r²SCAN predicts that As1 Bi1 Sb2 U2 (P-4m2) (remark: doubtful: it includes the strain energy of another functional's geometry) has an enthalpy of mixing ΔH_mix from the P4/nmm end members USbBi and USbAs of -26.15 meV per atom.